compound  case  method  atomic-sphere magnetic moment of the Br at t = 17.52 fs [Bohr magnetons]  atomic-sphere magnetic moment of the Br at t = 38.69 fs [Bohr magnetons]  atomic-sphere magnetic moment of the Br at t = 64.34 fs [Bohr magnetons]  atomic-sphere magnetic moment of the Br at t = 90.43 fs [Bohr magnetons]  atomic-sphere magnetic moment of the Br at t = 126.15 fs [Bohr magnetons]
initially adsorbate-free Cu(111) slab with Br added at an areal density of 6.1 nm⁻²  recoil ejection of Br from the surface, kick along the outward normal to the Br atom, which has 3 Br-Cu bonds to the surface and is outermost, 0.66 nm² cell at 0 K, one trajectory after a recoil of 3.639 eV  r2SCAN molecular dynamics  0.00  0.00  0.00  0.00  0.31